Simulation summary

r2SCAN run on cubic BAs (F-43m), vacancy of As, in its lowest form at each charge (remark: the same atoms are lower as another defect; not checked against measurements) finished: diagonal component of the isotropic elastic dipole tensor, P11 = P22 = P33 (charge state +1, EF at VBM, positive for lattice expansion) = -1.0 eV
optB86b-vdW on r²SCAN geometries run on zirconium diboride (ZrB2) (P6/mmm, #191), copper at the boron position, rich conditions defined by equilibrium with the elemental solids or by vacancy formation energies falling to zero, other intermetallic or compound phases disregarded (remark: not checked against measurements; may not be converged with the cell's size) finished: E_sol(Cu), Zr-rich, μ_Cu = E_bulk(Cu) = 0.93 eV, E_sol(Cu), B-rich, μ_Cu = E_bulk(Cu) = 2.51 eV
transition-state theory on rev-vdW-DF2//r²SCAN+rVV10 (no better than guessing on published processes) run on bare W(110) versus amorphous Si3N4 with 4.3 NH2 and 4.3 NH per nm², initial uptake of MoCl5 after the inhibitor p-toluidine (100 Pa; a layer with a one-molecule gap in each cell wherever it stays), precursor at 10 Pa (remark: this method missed its lab check on sticking probabilities; first steps on ideal surfaces, not a film's selectivity; one patch of a glass that a learned potential made; the limits are for a further step that takes 1 s or no time; the slab has a lower form; this approach missed its lab check on selectivity; uptake on Si3N4 may be too high; uptake on W(110) may be too high) finished: lower limit of the common logarithm of the W(110)-to-Si3N4 uptake-rate ratio at 550 °C = 0.4, upper bound of log_10(r_W(110)/r_Si3N4), r = uptake rate, at 550 °C = 1.4
r2SCAN run on Te grain-boundary diffusion in fcc Ag along the Σ5 (210)[001] symmetric tilt boundary (remark: this method missed its lab check; may depend on the cell's width) finished: Q = E_f + Em along [001] (E_f = 0 if no defect must form) = 0.66 eV, activation energy in the easiest direction minus the bulk value = -0.53 eV, activation enthalpy of s·δ·Dgb relative to volume diffusion, lowest-energy direction = -1.15 eV